Crystal; Case; Functional; Remark; Infrared intensity (per cell, field normal to the surface) [km/mol]
amorphous SiO2 with 4.1 OH per nm²; band of the Mo-O stretch of O bonded to Mo (one mode per cell) at the reacting site after the step O-H* + O-MoOCl3* → (O)2MoOCl2* + HCl (earlier: MoOCl4 binds at O-H and loses Cl as HCl), 1.5 nm² cell; r²SCAN+rVV10; "not checked against measurements; one small patch, and a learned potential made the glass; the product may have lower forms"; 39
otherwise hydrogen-covered silicon (110) face; "band of the rock of AsH2 bonded to Ge (mixed with the wag of AsH2 bonded to Ge; one mode per cell) at the reacting site after the step AsH3(g) → AsH2* + H* (at two bonded surface atoms (bare Ge and bare Ge)), 1.3 nm² per periodic cell"; DFT (PBEsol); "not checked against measurements; the product may have lower forms"; 0.1
β-Si3N4(0001) with 6.0 NH2/nm² and 6.0 NH/nm²; "band of the C-O stretch of CO bonded to Ru (the lower in wavenumber of 2 such; one mode per cell) at the reacting site after the step Ru(chd)(CO)3 → Ru(chd)(CO)2* + CO (chd = 1,3-cyclohexadiene), 1.5 nm² per periodic cell"; rev-vdW-DF2; "not checked against measurements; the product may have lower forms"; 0.4